Simulation summary

KTaO₃(110)/Ge(110) junction | r2SCAN+rVV10 | work of separation: 1.03 J/m2 | shortest nearest-neighbor distance across the interface: 1.93 Å | interface dipole barrier: -0.936 eV
Ni(001) on a Si-terminated La₂SiO₅(010) substrate | r2SCAN+rVV10 (remark: this method failed a lab check: a work of adhesion's change between two substrates) | work of separation: 1.21 J/m2 | Wad (capped at 2γ_metal): 1.21 J/m2 | contact angle θ: 126 °
Ni(001) on a N-terminated MoN(112̄0) substrate | r2SCAN+rVV10 | work of separation: 2.64 J/m2 | Wad (capped at 2γ_metal): 2.64 J/m2 | contact angle θ: 95.4 ° | vertical distance across the interface: 0.875 Å
LiC(112)/BaF₂(111) junction | r2SCAN+rVV10 | work of separation: 0.757 J/m2 | shortest nearest-neighbor distance across the interface: 1.86 Å | interface dipole barrier: 1.37 eV
Fd-3m LaRh2(110) on Fm-3m Li2S(110), fit 2 | r2SCAN+rVV10 (remark: this method failed a lab check: work of separation) | work of separation: 1.53 J/m2
Bi₂Te₃(0001)/KPrO₂(101̄4) junction, coincidence cell 2 | r2SCAN+rVV10 | work of separation: 0.352 J/m2 | shortest nearest-neighbor distance across the interface: 3.03 Å | interface dipole barrier: 0.878 eV
RuB₂(110)/TaSi₂(101̄0) junction, coincidence cell 2 | r2SCAN+rVV10 | work of separation: 3.48 J/m2 | shortest nearest-neighbor distance across the interface: 2.13 Å | ΔΦ (RuB₂ relative to TaSi₂): 1.72 eV
CoAl₂O₄(110)/Ge(110) junction, coincidence cell 2 | r2SCAN+rVV10 | work of separation: 1.28 J/m2 | shortest nearest-neighbor distance across the interface: 1.92 Å | interface dipole barrier: -0.305 eV
SrMg₂As₂(101̄1)/orthorhombic CsPbBr₃(010) junction, coincidence cell 2 | r2SCAN+rVV10 | work of separation: 0.650 J/m2 | shortest nearest-neighbor distance across the interface: 2.61 Å | interface dipole barrier: -1.37 eV
TlAsS₂(001)/monoclinic Ga₂O₃(100) junction | r2SCAN+rVV10 | work of separation: 0.451 J/m2 | shortest nearest-neighbor distance across the interface: 2.67 Å | interface dipole barrier: -0.982 eV
TaB₂(0001)/body-centered cubic W(100) junction, coincidence cell 4 | r2SCAN+rVV10 | work of separation: 5.82 J/m2 | shortest nearest-neighbor distance across the interface: 2.60 Å | ΔΦ (TaB₂ relative to W): 0.688 eV
AlSb(110)/ScNiBi(110) junction | r2SCAN+rVV10 | work of separation: 1.89 J/m2 | shortest nearest-neighbor distance across the interface: 2.57 Å | interface dipole barrier: 0.107 eV
F-43m SiC(110) on P212121 KAs(001) | r2SCAN+rVV10 | work of separation: 0.661 J/m2 | shortest nearest-neighbor distance across the interface: 2.60 Å | interface dipole barrier: 3.11 eV
P42/mnm GeO2(100) on R-3m Sb2Te2Se(0001) | r2SCAN+rVV10 | work of separation: 0.252 J/m2 | shortest nearest-neighbor distance across the interface: 3.15 Å | interface dipole barrier: 0.719 eV
Au(111)/ThO₂(111) junction | r2SCAN+rVV10 (remark: this method failed a lab check: work of separation) | work of separation: 0.832 J/m2
TaB₂(101̄1)/SrCl₂(111) junction | r2SCAN+rVV10 (remark: this method failed a lab check: work of separation) | work of separation: 0.596 J/m2